Simulation summary

Compound, Space group, System, Method, Result
tetragonal Ca4MnS5, I-4, -, r²SCAN+rVV10, lowest optical vibration at Γ 88 cm⁻¹
MAB phase AlB2Mn2, -, -, r2SCAN, ratio of the second-greatest to the greatest of the three principal plasma energies 0.95; share of sunlight that a flat surface absorbs 48 %; transmittance of daylight through a film 10 nm thick 31 %; plasmonic quality −ε1/ε2 at 532 nm 0.00; reflectance at 532 nm 43 %; contrast of the reflectance between polarisations at 532 nm 8 points
VO, Pmmn, -, r2SCAN, net magnetic moment 0.0 μB per atom
hexagonal CsPZn, P63/mmc, -, "PBEsol, with HSE06's band energies", "acoustic phonons' share of the electrons' resistance, to the nearest 5% 10 %; momentum relaxation time of electrons 28 fs; electron mobility from full matrix elements, along the best axis 150 cm²/(V s); size of the Seebeck coefficient with 10¹⁸ electrons per cm³, by that model 440 μV/K; electrons' density-of-states mass on HSE06's bands 0.78 mₑ; electron mobility in the basal plane, where the crystal is tetragonal, trigonal or hexagonal 150 cm²/(V s)"
rhombohedral Rh2S3Sn3, R-3, -, r2SCAN, lattice thermal conductivity in its best direction at 300 K by the Boltzmann equation in r2SCAN 9.50 W/(m K)
CuCrO2, P63/mmc, "gap: G0W0, wavelength: 193, period: 100, width: 30, height: 150", "Meep, on r²SCAN+U with the gap of VASP's G₀W₀@r²SCAN", wire-grid extinction ratio at 193 nm 30.6 dB; wire-grid transmittance at 193 nm 28 %
tetragonal AgAlBr4, P-42c, -, r2SCAN, shear modulus 3 GPa; Young's modulus 8 GPa
orthorhombic GeO8Ti3, C222, -, HSE06, lattice thermal conductivity in its best direction at 300 K by the Boltzmann equation in HSE06 13.24 W/(m K)